{"formula": "Cd3BeTeS3", "sg": "R3m, no. 160", "case": "on the lattice of BeHg3TeS3", "xc": "DFT (PBEsol)", "theoretical energy band gap [eV]": 1.07}
{"formula": "MgHg2Te3", "sg": "I-4m2", "case": "on the lattice of CdHg2Te3", "xc": "DFT (LDA)", "theoretical energy band gap [eV]": 0.00}
{"formula": "TaTi2SiC4", "sg": "P3m1", "case": "-1.6% uniaxial strain along [0001]", "xc": "OFR2", "theoretical energy band gap [eV]": 0.00}
{"formula": "Rb2CsAs", "sg": "Fm-3m, no. 225", "case": "on the lattice of CsK2As", "xc": "hybrid DFT (HSE06)", "theoretical energy band gap [eV]": 1.66}
{"formula": "TaMo5Rh2", "sg": "P-4m2", "xc": "r2SCAN+SOC", "theoretical energy band gap [eV]": 0.00}
{"formula": "PdAuYLa", "sg": "F-43m, no. 216", "xc": "vdW-DF-C09", "theoretical energy band gap [eV]": 0.00}
{"formula": "Rh2Mn", "sg": "C2/m, no. 12", "case": "on the lattice of MnPd2", "xc": "hybrid DFT (HSE06)", "theoretical energy band gap [eV]": 0.00}
{"formula": "InCaGe", "sg": "P3m1, no. 156", "case": "on the lattice of BaInGe", "xc": "WC", "theoretical energy band gap [eV]": 0.00}
{"formula": "AlNiCu", "sg": "P4mm", "xc": "DFT (PBEsol)", "theoretical energy band gap [eV]": 0.00}
{"formula": "Ga2NP", "sg": "R3m, no. 160", "xc": "optB88-vdW", "theoretical energy band gap [eV]": 0.00}
{"formula": "K2TiH5", "sg": "P4/mmm", "xc": "DFT (r2SCAN)", "theoretical energy band gap [eV]": 0.00}
{"formula": "Lu4Sr3O9", "sg": "R3, no. 146", "xc": "hybrid DFT (HSE06)", "theoretical energy band gap [eV]": 4.98}